Simulation summary

Q: What does r²SCAN+D3(BJ) give for BiSbSe$_{4}$ [No. 2]?
A: The density is 6.213 g/cm³, the mean distance to the nearest neighbour is 2.550 Å, the lattice constant a is 5.989 Å, the lattice constant b is 8.142 Å, the lattice constant c is 8.425 Å and the mean distance from Sb to its 5 nearest neighbours is 2.827 Å.